ordered Cd0.875Zn0.125Se0.125Te0.875 (R3m, No. 160), -2% (0001) biaxial strain by r²SCAN → (0001) out-of-plane strain 1.606 %
C5H5NO3S (P21/c, No. 14), pressurized to 4 GPa by rVV10 → m_e* 1.76 m₀
Zr2CoPdSi2 (C2/m, No. 12) by r²SCAN → K_0 178 GPa
ordered Ga0.25Al0.75P0.5As0.5 (Amm2, No. 38), -2.4% equibiaxial strain in (010), other strain components zero by PET-OMat-S (machine-learned potential) → E(ε) − E(0) 14.62 meV per atom, ⟨σ_∥⟩ (tension positive) -4.639 GPa
neodymium cuprate (I4/mmm, No. 139), pressurized to 3 GPa by r²SCAN-L → magnetic moment per atom 0.82 μB/atom
K3TeO3F3 (R3, No. 146) by SevenNet-l3i5 (machine-learned potential) → G_H 14.99 GPa, Hill Young's modulus E_H 38.62 GPa, C11 56.22 GPa, C12 26.13 GPa, C13 20.83 GPa, C33 35.50 GPa
HfGe3O8 (P-1), P-1 order with 41% unlike pairs by PET-MAD-S 1.6+D3(BJ) (machine-learned potential) → atomic volume 9.8 Å³/atom
copper aluminum telluride (R3m, No. 160) by AM05 (remark: without LO-TO splitting) → highest optical phonon frequency at Γ 368 cm⁻¹